With DFT (r2SCAN), we obtain for Ba2Au3AlSn4 (space group P-4m2, #115) a resistivity times mean free path along worst axis of 46.1 ×10⁻¹⁶ Ω m².